* W2STe2Se (Cm): optB88-vdW (remark: doubtful) harmonic mean of the directional hole effective masses 1.054 m_e
* NaHSe (I4mm): GLLB-SC (remark: doubtful) harmonic mean of the directional hole effective masses 0.859 m_e
* In3Al4SbAs6 (Cm): r2SCAN harmonic mean of the directional hole effective masses 0.319 m_e, highest Gamma-point phonon wavenumber of the calculated cell 357.8 cm^-1
* AgCuAl2S4 (I-42m): AM05+U harmonic mean of the directional hole effective masses 0.553 m_e